Relaxed structures from a DFT study of C on B's site in BN (F-43m)

They can include metastable forms, forms that only their symmetry keeps from distorting, and reference structures, such as a clean host or a free molecule. Many lattices were held, and may come from another functional. Learned potentials proposed many of the starting structures, and made any amorphous part.

A supercell with the defect (47 B, 1 C and 48 N atoms, charge -1), relaxed in r2SCAN:
96
Lattice="7.2196 -3.6098 3.6098 7.2196 -1.8049 -5.4147 0 9.0245 -1.8049" pbc="T T T"
N 6.322 6.316 -6.307
B 7.227 -1.802 -5.404
B 7.228 1.806 -5.414
B 9.037 3.621 -5.429
B 7.223 5.406 -5.414
B 5.407 7.224 -5.409
N 8.13 -0.908 -4.505
N 6.323 0.895 -4.52
N 9.919 0.88 -4.475
N 8.149 2.705 -4.536
N 11.74 2.702 -4.466
N 6.314 4.509 -4.513
N 9.93 4.51 -4.513
N 4.504 6.328 -4.522
N 8.124 6.314 -4.511
B 9.03 -1.814 -3.61
B 7.222 0.002 -3.607
B 10.831 -0.016 -3.592
B 5.445 1.826 -3.589
B 9.016 1.8 -3.6
B 12.639 1.799 -3.589
B 7.201 3.582 -3.595
B 10.83 3.609 -3.591
B 5.402 5.431 -3.63
B 9.018 5.413 -3.607
B 3.558 7.209 -3.598
N 6.372 2.655 -2.764
N 4.494 4.531 -2.779
N 2.618 6.403 -2.793
N 11.734 -2.721 -2.713
N 6.317 -0.902 -2.704
N 9.933 -0.916 -2.7
N 13.539 -0.908 -2.706
N 4.516 0.908 -2.7
N 8.13 0.887 -2.707
N 11.733 0.895 -2.7
N 2.714 2.714 -2.71
N 9.921 2.711 -2.703
N 8.116 4.516 -2.711
N 6.31 6.315 -2.711
B 1.814 7.207 -1.852
B 12.64 -3.602 -1.793
B 7.216 -1.803 -1.806
B 10.831 -1.808 -1.803
B 5.408 0.001 -1.798
B 9.021 0.005 -1.807
B 12.633 -0.004 -1.798
B 3.617 1.804 -1.796
B 7.198 1.828 -1.835
B 10.821 1.808 -1.8
B 1.819 3.62 -1.82
B 9.008 3.619 -1.804
B 7.217 5.412 -1.802
B 5.14 3.885 -1.542
C 4.007 5.017 -1.47
N 11.732 -4.504 -0.897
N 9.928 -2.702 -0.906
N 4.505 -0.91 -0.898
N 8.121 -0.902 -0.902
N 11.734 -0.902 -0.902
N 2.707 0.9 -0.899
N 6.314 0.901 -0.901
N 9.916 0.907 -0.912
N 0.921 2.714 -0.904
N 4.482 2.681 -0.85
N 8.095 2.714 -0.927
N 2.755 4.483 -0.879
N 9.92 4.541 -0.923
N 6.338 4.551 -0.858
N 0.908 6.314 -0.908
N 4.541 6.275 -0.878
B 10.825 -3.598 0.005
B 5.404 -1.816 -0.014
B 9.023 -1.799 -0.002
B 3.609 -0.011 0.003
B 7.219 0.007 -0.002
B 10.812 0.01 -0.019
B 1.808 1.797 0.008
B 5.418 1.799 0.003
B 9.028 1.854 0.004
B 7.221 3.613 -0.007
B 3.594 7.205 -0.012
B 3.596 3.562 0.072
B 5.463 5.434 0.071
N 8.122 -2.695 0.9
N 2.711 -0.912 0.899
N 6.312 -0.912 0.905
N 4.515 0.894 0.912
N 8.127 0.906 0.904
N 6.32 2.706 0.907
N 8.103 4.537 0.905
B 9.017 -3.607 1.803
B 7.227 -1.798 1.809
B 5.413 -0.006 1.807
B 7.226 1.803 1.805
N 6.335 -2.688 2.742

A supercell with the defect (47 B, 1 C and 48 N atoms, charge -1), relaxed in HSE06:
96
Lattice="7.2196 -3.6098 3.6098 7.2196 -1.8049 -5.4147 0 9.0245 -1.8049" pbc="T T T"
N 6.322 6.316 -6.307
B 7.226 -1.802 -5.403
B 7.228 1.806 -5.414
B 9.038 3.62 -5.429
B 7.223 5.406 -5.414
B 5.407 7.223 -5.409
N 8.13 -0.908 -4.505
N 6.323 0.894 -4.521
N 9.919 0.881 -4.475
N 8.149 2.705 -4.536
N 11.74 2.702 -4.466
N 6.313 4.51 -4.512
N 9.931 4.51 -4.513
N 4.504 6.328 -4.521
N 8.124 6.314 -4.511
B 9.03 -1.814 -3.61
B 7.222 0.002 -3.608
B 10.831 -0.016 -3.592
B 5.445 1.825 -3.591
B 9.017 1.8 -3.6
B 12.639 1.799 -3.589
B 7.204 3.582 -3.597
B 10.829 3.609 -3.591
B 5.402 5.431 -3.628
B 9.018 5.413 -3.607
B 3.558 7.212 -3.601
N 6.374 2.653 -2.765
N 4.492 4.533 -2.771
N 2.616 6.405 -2.795
N 11.734 -2.721 -2.713
N 6.317 -0.902 -2.705
N 9.932 -0.916 -2.7
N 13.539 -0.908 -2.706
N 4.516 0.908 -2.7
N 8.131 0.886 -2.707
N 11.733 0.895 -2.699
N 2.714 2.713 -2.71
N 9.921 2.71 -2.703
N 8.116 4.515 -2.711
N 6.311 6.315 -2.711
B 1.812 7.209 -1.852
B 12.64 -3.603 -1.794
B 7.217 -1.804 -1.806
B 10.831 -1.808 -1.803
B 5.408 0.001 -1.798
B 9.022 0.004 -1.807
B 12.634 -0.003 -1.798
B 3.617 1.804 -1.797
B 7.199 1.825 -1.836
B 10.822 1.808 -1.8
B 1.82 3.62 -1.82
B 9.008 3.618 -1.804
B 7.217 5.412 -1.803
B 5.138 3.887 -1.537
C 4.006 5.018 -1.467
N 11.732 -4.504 -0.897
N 9.928 -2.702 -0.906
N 4.505 -0.91 -0.899
N 8.121 -0.903 -0.902
N 11.734 -0.901 -0.901
N 2.707 0.9 -0.899
N 6.314 0.901 -0.901
N 9.916 0.907 -0.912
N 0.921 2.715 -0.904
N 4.481 2.682 -0.85
N 8.095 2.713 -0.928
N 2.758 4.484 -0.88
N 9.921 4.541 -0.924
N 6.338 4.552 -0.857
N 0.908 6.315 -0.908
N 4.54 6.272 -0.878
B 10.826 -3.597 0.004
B 5.404 -1.817 -0.014
B 9.024 -1.8 -0.002
B 3.609 -0.011 0.003
B 7.219 0.007 -0.002
B 10.812 0.01 -0.017
B 1.808 1.798 0.008
B 5.418 1.798 0.003
B 9.025 1.854 0.002
B 7.221 3.613 -0.006
B 3.595 7.204 -0.012
B 3.597 3.563 0.071
B 5.461 5.433 0.07
N 8.122 -2.696 0.9
N 2.71 -0.911 0.898
N 6.312 -0.912 0.904
N 4.515 0.894 0.911
N 8.126 0.906 0.903
N 6.32 2.706 0.907
N 8.102 4.537 0.905
B 9.017 -3.607 1.803
B 7.227 -1.798 1.809
B 5.414 -0.006 1.807
B 7.226 1.803 1.805
N 6.334 -2.687 2.742

A supercell with the defect (47 B, 1 C and 48 N atoms, charge -1), relaxed in PBEsol:
96
Lattice="7.2196 -3.6098 3.6098 7.2196 -1.8049 -5.4147 0 9.0245 -1.8049" pbc="T T T"
N 6.322 6.317 -6.306
B 7.226 -1.801 -5.402
B 7.227 1.807 -5.412
B 9.037 3.62 -5.43
B 7.223 5.407 -5.413
B 5.407 7.224 -5.409
N 8.129 -0.907 -4.503
N 6.321 0.898 -4.517
N 9.92 0.882 -4.475
N 8.147 2.706 -4.533
N 11.741 2.702 -4.467
N 6.314 4.51 -4.511
N 9.931 4.509 -4.513
N 4.504 6.329 -4.521
N 8.124 6.314 -4.51
B 9.029 -1.814 -3.609
B 7.221 0.002 -3.606
B 10.83 -0.015 -3.592
B 5.44 1.825 -3.589
B 9.016 1.801 -3.599
B 12.639 1.799 -3.589
B 7.204 3.586 -3.595
B 10.83 3.609 -3.592
B 5.402 5.432 -3.629
B 9.019 5.413 -3.607
B 3.561 7.211 -3.599
N 6.364 2.664 -2.753
N 4.493 4.532 -2.775
N 2.622 6.399 -2.788
N 11.734 -2.721 -2.713
N 6.317 -0.902 -2.704
N 9.932 -0.915 -2.7
N 13.539 -0.907 -2.705
N 4.516 0.908 -2.7
N 8.128 0.889 -2.705
N 11.733 0.896 -2.699
N 2.714 2.713 -2.709
N 9.921 2.711 -2.702
N 8.117 4.516 -2.711
N 6.311 6.315 -2.711
B 12.639 -3.602 -1.793
B 7.217 -1.804 -1.805
B 10.831 -1.808 -1.803
B 5.408 0.001 -1.797
B 9.02 0.004 -1.806
B 12.633 -0.003 -1.797
B 3.616 1.802 -1.795
B 7.199 1.825 -1.83
B 10.822 1.808 -1.799
B 1.819 3.621 -1.818
B 9.009 3.618 -1.802
B 7.219 5.413 -1.801
B 1.813 7.208 -1.848
B 5.163 3.862 -1.562
C 4.001 5.024 -1.475
N 11.732 -4.504 -0.897
N 9.928 -2.702 -0.905
N 4.505 -0.91 -0.898
N 8.121 -0.903 -0.901
N 11.733 -0.902 -0.901
N 2.706 0.9 -0.898
N 6.314 0.9 -0.9
N 9.915 0.907 -0.911
N 0.92 2.715 -0.902
N 4.483 2.678 -0.852
N 8.097 2.712 -0.925
N 2.757 4.484 -0.881
N 6.342 4.549 -0.859
N 9.921 4.539 -0.922
N 0.908 6.315 -0.907
N 4.54 6.274 -0.88
B 10.825 -3.598 0.005
B 5.403 -1.816 -0.012
B 9.024 -1.8 -0.001
B 3.608 -0.011 0.004
B 7.219 0.006 -0.001
B 10.812 0.01 -0.018
B 1.808 1.799 0.009
B 5.417 1.797 0.004
B 9.027 1.85 0.005
B 7.223 3.613 -0.004
B 3.597 7.205 -0.013
B 3.602 3.566 0.066
B 5.459 5.429 0.066
N 8.123 -2.696 0.901
N 2.71 -0.911 0.899
N 6.312 -0.912 0.905
N 4.514 0.894 0.912
N 8.126 0.905 0.904
N 6.32 2.706 0.907
N 8.104 4.536 0.907
B 9.017 -3.607 1.804
B 7.226 -1.798 1.81
B 5.413 -0.006 1.808
B 7.226 1.804 1.806
N 6.335 -2.688 2.742

A supercell with the defect (47 B, 1 C and 48 N atoms, charge -1), relaxed in RPBE:
96
Lattice="7.2196 -3.6098 3.6098 7.2196 -1.8049 -5.4147 0 9.0245 -1.8049" pbc="T T T"
N 6.322 6.317 -6.307
B 7.226 -1.802 -5.403
B 7.227 1.806 -5.412
B 9.036 3.62 -5.429
B 7.223 5.407 -5.414
B 5.407 7.224 -5.41
N 8.129 -0.907 -4.503
N 6.321 0.898 -4.517
N 9.919 0.882 -4.475
N 8.146 2.706 -4.532
N 11.741 2.702 -4.467
N 6.314 4.51 -4.512
N 9.931 4.509 -4.513
N 4.504 6.329 -4.521
N 8.124 6.314 -4.51
B 9.03 -1.814 -3.61
B 7.221 0.003 -3.606
B 10.83 -0.015 -3.592
B 5.44 1.826 -3.588
B 9.016 1.801 -3.599
B 12.639 1.799 -3.59
B 7.203 3.586 -3.594
B 10.83 3.609 -3.592
B 5.403 5.432 -3.631
B 9.019 5.413 -3.607
B 3.561 7.21 -3.598
N 6.362 2.666 -2.751
N 4.494 4.531 -2.779
N 2.624 6.397 -2.786
N 11.734 -2.72 -2.713
N 6.316 -0.902 -2.704
N 9.931 -0.915 -2.7
N 13.539 -0.907 -2.705
N 4.516 0.908 -2.7
N 8.128 0.889 -2.705
N 11.733 0.896 -2.699
N 2.714 2.713 -2.709
N 9.921 2.711 -2.702
N 8.117 4.516 -2.711
N 6.311 6.315 -2.711
B 12.639 -3.602 -1.793
B 7.217 -1.804 -1.805
B 10.831 -1.808 -1.803
B 5.408 0.001 -1.798
B 9.02 0.004 -1.807
B 12.633 -0.003 -1.798
B 3.616 1.802 -1.796
B 7.198 1.826 -1.83
B 10.822 1.808 -1.8
B 1.818 3.62 -1.818
B 9.009 3.618 -1.802
B 7.219 5.413 -1.801
B 1.814 7.207 -1.849
B 5.159 3.866 -1.559
C 4.004 5.021 -1.473
N 11.732 -4.504 -0.897
N 9.928 -2.702 -0.905
N 4.505 -0.91 -0.899
N 8.121 -0.903 -0.902
N 11.733 -0.902 -0.901
N 2.706 0.899 -0.898
N 6.314 0.9 -0.9
N 9.915 0.907 -0.912
N 0.92 2.715 -0.902
N 4.484 2.677 -0.852
N 8.097 2.712 -0.925
N 2.753 4.484 -0.88
N 6.343 4.549 -0.859
N 9.921 4.539 -0.922
N 0.908 6.315 -0.907
N 4.541 6.277 -0.879
B 10.826 -3.598 0.005
B 5.404 -1.815 -0.013
B 9.024 -1.8 -0.001
B 3.609 -0.011 0.004
B 7.219 0.006 -0.001
B 10.811 0.01 -0.02
B 1.808 1.799 0.009
B 5.418 1.797 0.004
B 9.028 1.851 0.005
B 7.223 3.613 -0.004
B 3.596 7.205 -0.012
B 3.601 3.566 0.066
B 5.459 5.429 0.065
N 8.123 -2.695 0.901
N 2.71 -0.911 0.899
N 6.312 -0.912 0.905
N 4.514 0.893 0.912
N 8.126 0.905 0.904
N 6.32 2.706 0.907
N 8.104 4.536 0.907
B 9.017 -3.607 1.804
B 7.226 -1.798 1.81
B 5.414 -0.006 1.808
B 7.226 1.803 1.806
N 6.335 -2.688 2.742
